Calculations on the sulfur–germanium complex (S_O–Ge_Si) in low quartz (SiO2) (charge +1, spin 1/2, about C1 symmetry, nucleus: O with 2 Si at 1.62 Å, 2.88 Å from the atom with the most spin) with DD-PBE0 on HSE06 geometries yield an isotropic ¹⁷O HFCC of -11.7 MHz, a ¹⁷O anisotropic HFCC A_aniso (A∥ = A_iso + 2A_aniso) of -3.70 MHz, an eQV_zz/h at the ¹⁷O nucleus of -5.36 MHz and an integrated spin magnetization in the atom's Voronoi volume of 0.022 electrons.
Calculations on gaseous PH2(OH) (name: hydroxyphosphine) with binary-encounter-Bethe (BEB) theory on G0W0 levels//ωB97X-D3(BJ) (remark: not checked against measurements) yield a total electron impact ionisation cross-section at 100 eV of 6.11 Å², a total electron impact ionisation cross-section at 200 eV of 4.84 Å², a total electron impact ionisation cross-section at 500 eV of 2.83 Å² and a total electron impact ionisation cross-section at 1000 eV of 1.71 Å².
Calculations on the sublimation 1/2 Al2(C7H16NO)2(tBu)4(s) → AlC15H34NO(g) (C7H16NO has SMILES CC(C)(C)NCCC[O-]) (molecular crystal, space group C2/c, 4 formula units per primitive cell, hypothetical packing copied from the Ga analogue, an ordered model of a disordered crystal) with rev-vdW-DF2 (remark: this method missed its lab check on differences between like compounds; this functional's sublimation energies depend on the pseudopotentials) yield a sublimation energy at 0 K without ZPE of 129.6 kJ mol⁻¹ and a subl. enthalpy (298 K, ΔE_static − 2RT approximation) of 124.7 kJ mol⁻¹.
Calculations on a C atom (bonded to 3 H and Si; one of 6 alike) of intact adsorbed SiMe3(NHSiMe3) on bare AlN(10-10) (coverage 0.59 per nm²) with r2SCAN ΔSCF on r2SCAN+rVV10 geometries (remark: not checked against measurements; at best metastable, as a reacted form is lower) yield a core-level C 1s binding-energy shift (relative to C bonded to 3 H and Si in gaseous SiMe3(NHSiMe3)) of 0.55 eV, an initial-state part of the C 1s shift (relative to C bonded to 3 H and Si in gaseous SiMe3(NHSiMe3)) of 1.45 eV and a final-state (screening) part of the C 1s shift (relative to C bonded to 3 H and Si in gaseous SiMe3(NHSiMe3)) of -0.90 eV.
Calculations on a Ga atom (with a share of the trapped electrons; neighbours O at 1.93, 1.95 and 1.97 Å; nearest metal Zn at 2.60 Å; 1.29 Å from the defect) at an O vacancy (charge 0; the missing O was bonded to 2 Ga and 1 Zn; nearest metals Ga at 1.3 Å, Zn at 1.8 Å, Ga at 2.4 Å, Ga at 2.9 Å and Zn at 3.5 Å) in amorphous Ga-Zn oxide (Ga:Zn = 5:1) with HSE06 on r2SCAN geometries (remark: such values missed their lab check; a learned potential made the glass) yield a nuclear quadrupole coupling constant C_Q of ⁷¹Ga of -30.1 MHz and an electric field gradient asymmetry parameter of 0.19.
With transition-state theory with Eckart tunneling on ωB97M-V//ωB97X-D3(BJ), we obtain for the homogeneous gas reaction in which MoHCl3 and SiH4 swap ligands to yield MoH2Cl2 and SiH3Cl (remark: not checked against measurements) a high-pressure-limit log₁₀(reaction efficiency per collision) at 100 °C of -16.7, a high-pressure-limit log₁₀(reaction efficiency per collision) at 200 °C of -13.9, a high-pressure-limit log₁₀(reaction efficiency per collision) at 300 °C of -12.1 and a high-pressure-limit log₁₀(reaction efficiency per collision) at 400 °C of -10.9.
With transition-state theory on HSE06-D3(BJ)//r2SCAN+rVV10 with a CCSD(T) cluster correction, we obtain for the etch step (*Si)SiF3 + Br(g) → *Si• + SiBrF3(g) (Br• breaking the last Si-Si back bond; once the site has reacted with 2 F2) on Si(111) whose top-layer Si atoms each carry one F (1.15 nm² cell) (remark: this method missed its lab check on barriers; an adsorbed atom starts beneath the surface; its electronic state is in doubt; semilocal DFT tends to lower or remove radicals' barriers; without the halogen atom's spin-orbit coupling) a log10 of the gas-surface reaction rate per open site in s⁻¹ at 1 Torr and 25 °C, gas phase as the initial state of -4.3, a log10 of the gas-surface reaction rate per open site in s⁻¹ at 1 Torr and 250 °C, gas phase as the initial state of -0.7 and a log10 of the gas-surface reaction rate per open site in s⁻¹ at 1 Torr and 600 °C, gas phase as the initial state of 1.2.
Calculations on an Al atom (bonded to 3 O at 1.74 to 1.77 Å and 1 N at 1.81 Å; bonded to the added N; 0.3 Å into the amorphous InGa3Zn2O8 from the interface) at an O vacancy with added NH (charge 0; 0.6 Å into the amorphous Al2O3 from the interface) in a stack of amorphous Al2O3 on an amorphous InGa3Zn2O8 substrate with HSE06 ΔSCF (remark: atoms' shifts narrowly missed their lab check; one small model of the interface; includes a wider rearrangement of the stack; the frozen core made Al's shifts 12% off in test molecules) yield an Al 2p core-level shift relative to the same atom in the defect-free structure of -0.29 eV.
With rev-vdW-DF2, we obtain for gaseous Lu(C13H28N3)(C5H5)2 (C13H28N3 has SMILES CC(C)N=C([N-]C(C)C)N(C(C)C)C(C)C) (from the crystal with space group P21/c, 4 formula units per primitive cell, hypothetical packing copied from the Y analogue) a molecular dipole moment of 3.07 D, a ⟨Lu–N⟩ of 2.273 Å and a ⟨Lu–C⟩ of 2.600 Å.
Calculations on cubic SrTiO3 (Pm-3m) with Ce/(Ce+Sr) = 6.25% (1.0×10²¹ cm⁻³) (periodic array of neutral dopants, at the undoped r2SCAN lattice, no spin-orbit coupling) with LAK on r2SCAN geometries (remark: not checked against measurements; forms that distort the whole host were lower) yield a computed mean energy of the majority-spin Ce f level in the gap (above the valence band edge) of 1.81 eV, a computed bottom of the majority-spin Ce f level in the gap (above the valence band edge) of 1.80 eV, a computed top of the majority-spin Ce f level in the gap (above the valence band edge) of 1.81 eV, a filling of the majority-spin Ce f level in the gap of 100 % and a share on Ce of the majority-spin Ce f level in the gap of 96 %.
With LDA on r2SCAN+rVV10 geometries, we obtain for a free film of α-PbO2-type (Pbcn) TiO2 (with water at a chemical potential of -1.0 eV from a free molecule's energy at 0 K, from bulk and surface energies alone) (remark: the same calculation in r2SCAN+rVV10 missed its lab check; probably wrong, as the bulk phases come out in the wrong order; rough under about 2 nm) a thickness above which it is more stable than the rutile (P42/mnm) phase (at that phase's density) of 0.92 nm.
With PBE0-D3(BJ)//ωB97X-D3(BJ), we obtain for the gas-phase ligand exchange NiH(tmeda)Cl + SiH4 → NiH2(tmeda) + SiH3Cl (tmeda: tetramethylethylenediamine) (remark: not checked against measurements; a ground state's spin is unsure) an enthalpic barrier at 298 K from infinitely separated reactants along the singlet reaction path of 73.1 kJ mol⁻¹.
With PBEsol + harmonic transition-state theory on rescaled r2SCAN geometries and vibrations, we obtain for O_i diffusion in hexagonal vanadium aluminum carbide (V2AlC) (space group P63/mmc) (in the slowest direction, along [001]) (remark: not checked against measurements; one saddle of the network is mostly a move of host atoms, with an assumed prefactor) a log10 diffusivity (m²/s, T = 100 °C) of -78.6, a log10 diffusivity (m²/s, T = 400 °C) of -45.9, a log10 diffusivity (m²/s, T = 800 °C) of -30.8, an effective activation energy of diffusivity, −kB d(ln D)/d(1/T), at 400 °C of 5.44 eV and a log10 D0 (D0 in m²/s, T = 400 °C) of -5.2.
With RPBE, we obtain for a Na adatom on Cu(111) (remark: the same calculation in r2SCAN+rVV10 missed its lab check on metal adatoms) an adatom adsorption energy E_ads (gas-phase atom as zero, negative if bound) of -1.809 eV.
With DFT (PBEsol), we obtain for the step edge parallel to [010] between (100) terraces of cubic Pt (space group Fm-3m) (unreconstructed, one layer high, from the vicinal (701) surface with terraces 13.7 Å wide, for the Pt atom with 11 neighbours within 3.32 Å) an outward relaxation perpendicular to the vicinal surface relative to the bulk-terminated position of 0.08 Å, an average bond length change relative to bulk of -0.1 % and a centroid of the occupied d-projected DOS with respect to EF of -3.19 eV.
With PBEsol on HSE06 geometries, we obtain for the vacancy–tungsten complex (V_O–W_Hf) in hafnium zirconium oxide (HfZrO4) (space group Pc) (polar orthorhombic phase, Hf and Zr in alternate (001) planes, charge +1, spin 1/2, on the O site with 2 Hf and 2 Zr at a mean 2.19 Å, about C1 symmetry, nucleus: Hf with 7 O at 2.04 to 2.24 Å, 3.5 Å from the atom with the most spin) an integrated spin magnetization in the atom's Voronoi volume of 0.004 electrons.
Calculations on a C atom (bonded to O and Co; C-O 1.16 Å, C-Co 1.73 Å) of intact adsorbed Co(CO)3(NO) on hydroxyl-covered monoclinic HfO2(-111) with OH densities of 2.3 nm⁻² (terminal) and 2.3 nm⁻² (bridging) (coverage 0.76 per nm²) with r2SCAN ΔSCF on r2SCAN+rVV10 geometries (remark: not checked against measurements; a bond of the surface opens; less sure, as electrons probably drifted into a level that the hole pulls down) yield a C 1s core-level shift with respect to the C atom bound to O and Co in gaseous Co(CO)3(NO) of -1.82 eV and a ΔEFS(C 1s) relative to C bonded to O and Co in gas-phase Co(CO)3(NO) of -1.71 eV.
Calculations on Ru(chd)(CO)3* → Ru(cyclo[CH2CHCHCHCHCH])(CO)3* + H* (chd = 1,3-cyclohexadiene) on Ru(10-15) with a preadsorbed CO layer of 5.9 per nm² (1.69 nm² cell, chd: 1,3-cyclohexadiene) with RPBE//rev-vdW-DF2 (remark: the barrier may be far too high, as the path may not begin at the reactant's lowest pose; any barrier to entering the layer is left out) yield an ETS relative to the gas-phase reactant of 1.75 eV.
With r2SCAN+rVV10, we obtain for a shorted capacitor of wurtzite Ga0.67Sc0.33N (0001) between Ir-ended IrAl(001) electrodes (8 cation planes thick, ordered alloy with zigzag chains of the rarer cation, CsCl-type IrAl strained to fit the film, abrupt single-domain model, planes counted from the interface that the polarization points away from) (remark: not checked against measurements) an out-of-plane polar off-centering of cations relative to anions in cation plane 7 of 0.58 Å and an out-of-plane polar off-centering of cations relative to anions in cation plane 8 of 0.62 Å.
With harmonic transition-state theory on optB88-vdW//rev-vdW-DF2, we obtain for the reaction Sc(cyclo[C(CH2)CHCHCHCH])(MeCp)2* → Sc(MeCp)2* + cyclo[C(CH2)CHCHCHCH]* on Al/Sc-terminated Al3Sc(111) (remark: the same calculation in rev-vdW-DF2 missed its lab check on barriers; a bond is so stretched that an adsorbate may be little more than its pieces; an adsorbate's ring lies on the surface, and has nearly left its metal; the surface itself rearranges) a lg(k_fwd/s⁻¹) at 200 °C of 9.2, a lg(k_fwd/s⁻¹) at 300 °C of 9.9 and a lg(k_fwd/s⁻¹) at 400 °C of 10.3.
With transition-state theory on PBEsol with r2SCAN+rVV10's prefactor, we obtain for a lone O ad-atom directly on GaN(10-10), with no layer in between (remark: the same calculation in r2SCAN+rVV10 missed its lab check on barriers; the program warned about an electronic state) a per-path rate constant for hopping in the lowest-barrier direction at 25 °C of 7.2e-15 s⁻¹, a per-path rate constant for hopping in the lowest-barrier direction at 100 °C of 2.4e-09 s⁻¹, a per-path rate constant for hopping in the lowest-barrier direction at 250 °C of 0.0051 s⁻¹ and a per-path rate constant for hopping in the lowest-barrier direction at 400 °C of 16 s⁻¹.
With RPBE//rev-vdW-DF2, we obtain for SiI2CH3/Ti5Si3(0001) with mixed Si/Ti termination (remark: the same calculation in rev-vdW-DF2 missed its lab check; the program warned about an electronic state) an E_f (vs. CH4(g), SiH4(g), HI(g), H2(g)) of -2.56 eV.
With DFT (r2SCAN), we obtain for wurtzite-structure AlN containing 25 at.% magnesium and 12.5 at.% vanadium relative to total cations (stress-free, one quasi-random Al30Mg12V6N48 cell, lowest unconstrained path found for polarization reversal in 48 formula units) (remark: not checked against measurements) a transition-state energy for polarization switching, relative to the initial polar state of 64.6 meV per formula unit.
Calculations on the transition state of the gas-phase ligand exchange YCl3 + SiH2I2 → YCl2I + SiH2ClI (singlet path) with ωB97X-D3(BJ) yield a forming Si–Cl bond length of 2.37 Å and a forming-bond Si-Cl Mayer BO of 0.62.